First-principles data

When the (001) facet of Re₂P [Pnma] (sites: 1) is calculated with RPA, on RPBE's structures, the N adsorption energy (RPA) is -1.27 eV.

When the (111) facet of NaB₆ [Pm3̄m] (sites: 1) is calculated with RPA, on RPBE's structures, the N adsorption energy (RPA) is -1.07 eV.